DFT results

With revPBE+D3(BJ), we obtain for the (0001) surface of K3P [P63/mmc] (20.3 Å film) an ionisation energy of 1.94 eV.
With DFT (LDA), we obtain for a 2D sheet of Bi2SbGaTe6 [Cm] (1L nanosheet) an ionisation energy of 5.28 eV.
Calculations on the (110) surface plane of ordered Sn0.25Si0.75 [C2/m] (H-terminated 7.7 Å slab) with PBE0@PBE yield an ionisation energy of 5.65 eV.
With MS2, we obtain for the (001) surface plane of Li4PH [I41/a] (slab thickness = 9.0 Å) an ionisation energy of 3.46 eV.